Simulation summary

PBEsol predicts that ScGa3O6 [Cm] (+2.4% (001) biaxial strain, out-of-plane dimension fixed) has an E_strain of 9.817 meV per atom and a direction-averaged in-plane stress σip (positive for tension) of 5.511 GPa.

non-SCC DFTB (tight binding) predicts that silica [P6422] (+4.5% (0001) biaxial strain, out-of-plane dimension fixed) has an E_strain of 48.15 meV per atom and a direction-averaged in-plane stress σip (positive for tension) of 12.36 GPa.

PET-MAD-S 1.6 (machine-learned potential) predicts that TaSb2VO10 [Amm2] (under biaxial strain of +1.5% in the (010) plane) has an E_strain of 5.342 meV per atom and a direction-averaged in-plane stress σip (positive for tension) of 3.479 GPa.

LDA gives sinoite (disilicon dinitride oxide) (uniaxial [100] strain of +2%) an E_strain of 3.932 meV per atom and a tension-positive uniaxial stress of 5.535 GPa.

LDA gives Li2AgSb [Cmcm] (under biaxial strain of +2.4% in the (001) plane) an E_strain of 4.771 meV per atom and a direction-averaged in-plane stress σip (positive for tension) of 1.606 GPa.

r2SCAN gives Li4AlGa3O8 [P1] (under biaxial strain of +2.4% in the (001) plane) an E_strain of 6.336 meV per atom and a direction-averaged in-plane stress σip (positive for tension) of 4.318 GPa.

MEAM (force field) gives hcp nickel (uniaxial [1-100] strain of -1.6%) an E_strain of 2.394 meV per atom and a tension-positive uniaxial stress of -4.399 GPa.

PET-OMAD-S (machine-learned potential) gives ordered Mg0.25Zn0.75O [I-42m] (+2.4% (001) biaxial strain, out-of-plane dimension fixed) an E_strain of 11.55 meV per atom and a direction-averaged in-plane stress σip (positive for tension) of 6.218 GPa.